Calculated properties

rev-vdW-DF2 predicts that the reaction AlH(CH3)2* → Al(CH3)2* + H* on Al/Co-terminated CoAl(110) (remark: it probably has a faster way to split) has a Al-H distance in the transition state (breaking bond) of 2.33 Å, a magnitude of the transition state's imaginary frequency (rigid slab) of 385 cm-1, a net Bader charge on the adsorbate in the transition state of 0.18 e and a zero-point correction to the forward barrier of -0.05 eV.
rev-vdW-DF2 gives dissociation of H from adsorbed AlH3(N(CH3)3), leaving AlH2(N(CH3)3)* with H* also adsorbed, at Ir(111) (remark: it probably has a faster way to split) a Al-H distance in the transition state (breaking bond) of 2.64 Å, a magnitude of the transition state's imaginary frequency (rigid slab) of 363 cm-1, a net Bader charge on the adsorbate in the transition state of 1.52 e and a zero-point correction to the forward barrier of -0.05 eV.
rev-vdW-DF2 predicts that H abstraction from adsorbed AlH2(CH3CH(CH3)O), giving AlH(CH3CH(CH3)O)* + H*, on Al-terminated Al3Ti(110) has a Al-H distance in the transition state (breaking bond) of 3.02 Å, a magnitude of the transition state's imaginary frequency (rigid slab) of 449 cm-1, a net Bader charge on the adsorbate in the transition state of -1.25 e and a zero-point correction to the forward barrier of -0.07 eV.
rev-vdW-DF2 gives the reaction Ta(CH3)3Cl* + AlH3Cl* → TaH(CH3)3Cl* + AlH2Cl* on Al-terminated Al3Ta(110) a Al-H distance in the transition state (breaking bond) of 2.46 Å, a Ta-H distance in the transition state (forming bond) of 3.04 Å, a magnitude of the transition state's imaginary frequency (rigid slab) of 131 cm-1, a net Bader charge on the adsorbate in the transition state of -2.60 e and a zero-point correction to the forward barrier of 0.00 eV.
rev-vdW-DF2 predicts that the reaction AlH2(N(CH3)3)* → AlH(N(CH3)3)* + H* on Ni(111) has a Al-H distance in the transition state (breaking bond) of 2.04 Å, a magnitude of the transition state's imaginary frequency (rigid slab) of 361 cm-1, a net Bader charge on the adsorbate in the transition state of 1.14 e and a zero-point correction to the forward barrier of -0.05 eV.
rev-vdW-DF2 predicts that splitting of chemisorbed AlHF into adsorbed AlF and a hydrogen adatom on Al-terminated RuAl(100) has a Al-H distance in the transition state (breaking bond) of 3.49 Å, a magnitude of the transition state's imaginary frequency (rigid slab) of 54 cm-1, a net Bader charge on the adsorbate in the transition state of -1.21 e and a zero-point correction to the forward barrier of -0.04 eV.
rev-vdW-DF2 predicts that the reaction AlH(CH3)2* → Al(CH3)2* + H* on Al-terminated θ-CuAl2(001) precovered with 2.2 acac per nm² (1.83 nm² cell, acac: acetylacetonate) (remark: the layer has a lower arrangement that the search missed; the surface itself rearranges; counts from the reactant's rearranged layer) has a Al-H distance in the transition state (breaking bond) of 2.35 Å, a magnitude of the transition state's imaginary frequency (rigid slab) of 513 cm-1 and a zero-point correction to the forward barrier of -0.06 eV.
rev-vdW-DF2 predicts that the reaction AlH(Me-amd)* → Al(Me-amd)* + H* on Ru(0001) (Me-amd: N,N'-dimethylacetamidinate) has a Al-H distance in the transition state (breaking bond) of 2.46 Å, a magnitude of the transition state's imaginary frequency (rigid slab) of 468 cm-1, a net Bader charge on the adsorbate in the transition state of 0.91 e and a zero-point correction to the forward barrier of -0.07 eV.